{"compound": "HfNBr (hafnium nitride bromide)", "space_group": "Pmmn", "system": "two-dimensional crystal, 2-layer slab", "method": "PBE+D3(BJ)", "ionization potential [eV]": 6.1}